formula & space group & method & result \\
\hline
Rh8Pt & No. 139 & r²SCAN & states at Fermi level with spin-orbit coupling 1.30 per eV per atom; cohesive energy with spin-orbit coupling 5.26 eV/atom \\
SrLaAuSn & No. 216 & r²SCAN & states at Fermi level with spin-orbit coupling 0.06 per eV per atom \\
TaNb2B6 & No. 191 & r²SCAN & states at Fermi level with spin-orbit coupling 0.35 per eV per atom; cohesive energy with spin-orbit coupling 7.10 eV/atom \\
Mn2IrGe & No. 123 & r²SCAN & states at Fermi level with spin-orbit coupling 0.38 per eV per atom \\
CaMgAu & No. 62 & r²SCAN & states at Fermi level with spin-orbit coupling 0.48 per eV per atom \\
AuSn2Se4 & Cc & r2SCAN+rVV10 & states at Fermi level with spin-orbit coupling 0.24 per eV per atom \\
Sr2Mg3Pt2 & No. 12 & r²SCAN & states at Fermi level with spin-orbit coupling 0.46 per eV per atom \\
RuAuSb6 & No. 12 & r2SCAN+rVV10 & states at Fermi level with spin-orbit coupling 0.45 per eV per atom \\